Formula  Symmetry  System  Theory  Result
WMoRuPt  Pmmm  on the lattice of NbMoRuPt  r²SCAN  D(E) averaged from about 0.2 eV below to about 0.2 eV above EF 0.540 states/eV per atom; average vF 5.935 10⁵ m/s; orientationally averaged unscreened plasma frequency 6.180 eV; direction-averaged ρλ 8.750 10⁻¹⁶ Ω m²
Hf2TaSe4Te2  P3m1, No. 156  +0.5% strain applied along the [1-100] axis  rVV10  D(E) averaged from about 0.2 eV below to about 0.2 eV above EF 0.401 states/eV per atom; ΔE vs. the undeformed cell 0.151 meV/atom; stress along the uniaxial loading direction (positive for tension) 0.388 GPa
intermetallic YRhAu2  I4/mmm, No. 139  -  r²SCAN+SOC  D(E) averaged from about 0.2 eV below to about 0.2 eV above EF 0.292 states/eV per atom; average vF 4.679 10⁵ m/s
Ga2Al2N3As  P3m1, No. 156  under 5 GPa  MN15-L  D(E) averaged from about 0.2 eV below to about 0.2 eV above EF 0.131 states/eV per atom
strontium platinum magnesium silicide SrPtMg2Si  I4mm, No. 107  -  optB88-vdW  D(E) averaged from about 0.2 eV below to about 0.2 eV above EF 0.416 states/eV per atom
intermetallic V2MoMn  F-43m, No. 216  -  vdW-DF-cx  D(E) averaged from about 0.2 eV below to about 0.2 eV above EF 0.573 states/eV per atom; average vF 4.760 10⁵ m/s
TiPTe  Immm  on the lattice of TiPSe  r²SCAN  D(E) averaged from about 0.2 eV below to about 0.2 eV above EF 0.101 states/eV per atom
2H-TaSe2  P6_3/mmc, No. 194  applied [1-100]–[0001] shear of +1.12%  DFT-LDA  D(E) averaged from about 0.2 eV below to about 0.2 eV above EF 0.837 states/eV per atom; ΔE vs. the undeformed cell 0.065 meV/atom; shearing stress 0.088 GPa